First-principles data

At the GGA-PBEsol level, the (100) surface of La1 Pd2 Sb2 (P4/nmm, tetragonal) (4.6 Å film) shows a work function of 4.29 eV. At the vdW-DF level, the (10-10) surface of Cr1 Fe2 (P-3m1, trigonal) (13.7 Å film) shows a density of states within about 0.2 eV of the Fermi level of 1.022 states/eV per atom, a spin polarisation near the Fermi level of 6.82 % and a largest spin moment on one atom of 2.357 μB.